DFT results

Q: What does PBEsol give for a (101) slab of Nb5IrRh4 intermetallic [P4/mmm] (d_slab = 5.6 Å)?
A: The electronic DOS in a window of about ±0.2 eV centered on the Fermi energy is 1.105 states/eV per atom.

Task: estimate the MACE-MPA-0 (machine-learned potential) result for a neutral V_Mg center (next to 6 In and 2 Mg) in Ca3Mg3In8 intermetallic [C2/m] (28-atom supercell, referenced to the pure elements).
Answer: formation energy 0.5 eV

Task: estimate the mBEEF result for a Sc_Nb center in lithium niobite (LiNbO2) (on 1 of 8 sublattice sites) (remark: doubtful: it includes the strain energy of another functional's geometry).
Answer: substitution energy E_sub -0.3 eV

Task: estimate the PBEsol result for Br10 Rb1 S2 Ta2 Tl3 [Pmm2].
Answer: conduction-band effective mass 0.91 mₑ

Task: estimate the SevenNet-0 (machine-learned potential) result for Ba1 Ge4 Ni2 Sr1 Zn2 [C222].
Answer: Γ-point frequency of the computational cell's topmost phonon branch 172.2 cm⁻¹ and mixing enthalpy with respect to I-4m2 SrNiZnGe2 and I-4m2 BaNiZnGe2 3.056 meV/atom

Task: estimate the r²SCAN+D3(BJ) result for a P_S center (site 4 of 4) in Hf2 S4 Se2 Sn1 [P3m1] (on 1 of 16 sublattice sites).
Answer: cell length a 3.690 Å, lattice parameter c 17.89 Å, average nearest-neighbor distance at the 3-coordinate dopant site 2.553 Å and change in cell volume per atom -0.742 %

Q: What does mBEEF give for a (100) film of LaZnAs2 (about 8 Å thick (on the ordered crystal's own axes), with Mg for the outermost Zn)?
A: The work function φ is 3.9 eV.

Q: What does BEEF-vdW give for the titanium manganese cobalt arsenide TiMn2Co6As6 [R-3] (remark: doubtful: it includes the strain energy of another functional's geometry)?
A: The mixing enthalpy with respect to P-3m1 TiCo2As2 and P-3m1 MnCo2As2 is 3.422 meV/atom.